Calculations on Sc₃Ga₂Al₂N₇ in R3m, rhombohedral with r2SCAN yield a cell volume per atom of 9.9 Å3/atom.
Calculations on Ir₂Co₅ in R-3m, rhombohedral (+0.75% biaxial strain in the (0001) plane) with PET-OMat-S (machine-learned potential) yield a cell volume per atom of 12.4 Å3/atom.
With PBEsol, we obtain for Au₃Ni₄ in C2/m, monoclinic (spins alternating (010) planes) a cell volume per atom of 13.2 Å3/atom.
With MACE-MPA-0 (machine-learned potential), we obtain for K₂RuO₂F₄ in C2/m, monoclinic a cell volume per atom of 16.3 Å3/atom.
Calculations on C₇H₅P in Pc, monoclinic (+1% uniaxial strain along [010]) with r2SCAN+D3(BJ) yield a cell volume per atom of 11.9 Å3/atom.
With PBEsol, we obtain for CaAg₂Si₂ in I4/mmm, tetragonal (-2.4% biaxial strain in the (100) plane) a cell volume per atom of 18.0 Å3/atom.
With HSE06, we obtain for La₈Sb₃As₂S₃ in C2/m, monoclinic a cell volume per atom of 30.0 Å3/atom.
Calculations on Ge₂Se₅ in C2/m, monoclinic with PBEsol yield a cell volume per atom of 24.2 Å3/atom.
With MACE-MPA-0 (machine-learned potential), we obtain for TiGeO₄ in C2/m, monoclinic (C2/m order with 25% unlike pairs) a cell volume per atom of 11.3 Å3/atom.
With PBEsol, we obtain for TaGeW₂Si₂ in Amm2, orthorhombic (at 5 GPa) a cell volume per atom of 14.5 Å3/atom.
Calculations on ZnInPO in Pmc2₁, orthorhombic (-2.25% uniaxial strain along [100]) with CHGNet 0.3.0 (machine-learned potential) (remark: doubtful: it relaxed to a cell whose proportions differ from the given one's by over 8%) yield a cell volume per atom of 18.5 Å3/atom.
Calculations on CsRb₂MnO₄ in I-42m, tetragonal (at 0.5 GPa) with r2SCAN yield a cell volume per atom of 21.2 Å3/atom.